Calculated properties

hydroxylated α-cristobalite SiO2(101) (single silanols, 4.9 OH/nm²), surface O atom (bonded to Si, and to Ta of the adsorbate; 0.3 Å below the adsorbate-free surface's top heavy atom) beside the adsorbed product of the step O-TaCl4* + H2O → O-TaCl3(OH)* + HCl (earlier: TaCl5 binds at O-H and loses Cl as HCl), coverage 0.61 per nm²; HSE06 ΔSCF on r2SCAN+rVV10 geometries (remark: its lab check passed, but had no case like this; the product may have lower forms); O 1s core ionization energy (relative to the vacuum level of the surface with no adsorbate, calibrated using one experimental peak) 537.70 eV; binding energy offset of the oxygen 1s photoemission peak from the substrate's own peak -0.25 eV